Computed values

Compound  System  Theory  Remark  Result
gaseous C(OH)2  name: dihydroxocarbon  ωB97X-D3(BJ)  -  distance from the carbon centre to a ligand oxygen atom 1.322 Å; ∠O–C–O 105 degrees
gaseous COI2  name: diiodooxocarbon  ωB97X-D3(BJ)  -  interatomic distance d(C-O) 1.171 Å; distance from the carbon centre to a ligand iodine atom 2.124 Å; ∠I–C–I 113 degrees; I-C-O bond angle 123 degrees
gaseous COS⁻  doublet, anion of: carbonyl sulfide  ωB97X-D3(BJ)  the ion is at best metastable  interatomic distance d(C-O) 1.205 Å; interatomic distance d(C-S) 1.697 Å; O-C-S bond angle 136 degrees
gaseous ClCO  name: chloroformyl radical  ωB97X-D3(BJ)  -  interatomic distance d(C-O) 1.157 Å; interatomic distance d(C-Cl) 1.782 Å; Cl-C-O bond angle 129 degrees